DFT results

* CHNC(CH3)NC adsorbed on Ru(10-15): rev-vdW-DF2 net charge of the adsorbed species by Bader analysis -1.21 e, work function shift on adsorption at 1 adsorbate per 1.35 nm² -0.38 eV, wavenumber of the stiffest harmonic adsorbate mode 3048 cm-1
* CH₃CCHCCH₂ adspecies on the Al termination of CuAl₂(001) (theta phase): rev-vdW-DF2 net charge of the adsorbed species by Bader analysis -2.64 e, work function shift on adsorption at 1 adsorbate per 1.46 nm² 0.14 eV, wavenumber of the stiffest harmonic adsorbate mode 2961 cm-1
* NF₃ adsorbate on a substrate-free MoS₂ monolayer, not dissociated, surface concentration 0.72E14 cm-2: r2SCAN+rVV10 net charge of the adsorbed species by Bader partitioning -0.02 e, change in vacuum level on adsorption 0.04 eV
* Ni(CO)₃ on Ni-terminated delta-Ni₂Si(100) (axes b < a < c): rev-vdW-DF2 net charge of the adsorbed species by Bader analysis -0.58 e, work function shift on adsorption at 1 adsorbate per 1.05 nm² 0.61 eV, wavenumber of the stiffest harmonic adsorbate mode 1936 cm-1
* CF₂ adsorbate on a substrate-free WS₂ monolayer, not dissociated, surface concentration 0.72E14 cm-2: r2SCAN+rVV10 net charge of the adsorbed species by Bader partitioning -0.02 e, change in vacuum level on adsorption -0.06 eV
* trisilylamine adsorbed on bare Cu(111), not dissociated, surface concentration 1.14E14 cm-2: r2SCAN+rVV10 net charge of the adsorbed species by Bader partitioning -0.18 e, adsorbate-induced work-function shift, Δφ -0.75 eV
* Si₂Cl₆/H/Si₀.₅Ge₀.₅(100)-(2×1) with 1 ML H, i.e. one H per surface dimer atom, not dissociated, surface concentration 0.82E14 cm-2: r2SCAN+rVV10 (remark: one random arrangement of the alloy) net charge of the adsorbed species by Bader partitioning -0.05 e, change in vacuum level on adsorption 0.08 eV
* CH₃CH(CH₃)NC(CH₃)NC(CH₂)CH₃ adsorbed on the Co/Si termination of CoSi(100): rev-vdW-DF2 net charge of the adsorbed species by Bader analysis -0.87 e, work function shift on adsorption at 1 adsorbate per 1.56 nm² -0.79 eV, wavenumber of the stiffest harmonic adsorbate mode 3101 cm-1
* tricarbonyl(1,3-cyclohexadiene)ruthenium adsorbed on β-Si3N4(0001) with 6.0 NH2 and 6.0 NH per nm², not dissociated, surface concentration 0.67E14 cm-2: r2SCAN+rVV10 net charge of the adsorbed species by Bader partitioning -0.03 e, change in vacuum level on adsorption 0.53 eV
* atomic O adsorbed on bare Ir(111), coverage 0.98 per nm²: r2SCAN+rVV10 net charge of the adsorbed species by Bader partitioning -0.81 e, adsorbate-induced work-function shift, Δφ 0.06 eV, absolute value of the Hirshfeld magnetic moment on the adsorbate 0.00 μ_B
* HfCl4 adsorbed on bare Mo(110), coverage 0.89 per nm², intact: r2SCAN+rVV10 net charge of the adsorbed species by Bader partitioning -1.01 e, adsorbate-induced work-function shift, Δφ -0.43 eV
* SiHCl₃ adsorption on Ge(100)-2×1 with a single Cl on each atom of every dimer, not dissociated, surface concentration 0.78E14 cm-2: r2SCAN+rVV10 net charge of the adsorbed species by Bader partitioning 0.00 e, change in vacuum level on adsorption 0.22 eV
* SiH3(NMe2) adsorbed on bare C54-TiSi2(001), not dissociated, surface concentration 0.64E14 cm-2: r2SCAN+rVV10 (remark: the thin slab distorts; the surface is metastable, as it has a lower form) net charge of the adsorbed species by Bader partitioning -0.68 e, adsorbate-induced work-function shift, Δφ 0.03 eV
* SF₆(ads) on bare monoclinic-phase ZrO₂(-111), not dissociated, surface concentration 0.75E14 cm-2: r2SCAN+rVV10 net charge of the adsorbed species by Bader partitioning -0.03 e, change in vacuum level on adsorption -0.32 eV
* AlMe3 adsorbed on TiN(111), with a full layer of O in the places of the next N, and H on one O in three, coverage 1.08 per nm², intact: r2SCAN+rVV10 (remark: an idealized termination) net charge of the adsorbed species by Bader partitioning 0.10 e, adsorbate-induced work-function shift, Δφ 1.00 eV
* NbI adsorbed on the (10-12) facet of NbSi₂ with Si as the terminating layer: rev-vdW-DF2 net charge of the adsorbed species by Bader analysis 0.49 e, work function shift on adsorption at 1 adsorbate per 1.53 nm² 0.10 eV, wavenumber of the stiffest harmonic adsorbate mode 265 cm-1